We ran r²SCAN on a neutral In-site vacancy (6-fold site) in MnIn4CuSe8 (R3m, no. 160) (28-atom cell, from the pure elements) and found that its ΔEf is 3.70 eV. When a neutral N interstitial in WTa (P-1, no. 2) (32-atom cell, W-rich) is calculated with r2SCAN+SOC (remark: doubtful: it includes the strain energy of another functional's geometry), the ΔEf is -2.10 eV. When a neutral P-site vacancy (site 5 of 5) in In6P5As (Pm, no. 6) (24-atom cell, from the pure elements) is calculated with r²SCAN, the ΔEf is 2.77 eV. We ran MACE-MPA-0 (machine-learned potential) on a neutral C interstitial in SrAg3Ga2 (P-1) (24-atom cell, from the pure elements) and found that its ΔEf is 2.56 eV.